Calculated properties

According to r2SCAN meta-GGA, the Si-Cl pair (Si on Cu's site and Cl on Cu's site) in Cu (#225) (periodic simulation cell of 108 sites) (remark: not checked against measurements; only an order of magnitude, with no vibrational entropy) has a base-10 logarithm of the mass-action constant for pair formation at 100 °C (dilute solution, concentrations per host atom) of 1.8 and a base-10 logarithm of the mass-action constant for pair formation at 400 °C (dilute solution, concentrations per host atom) of 1.4.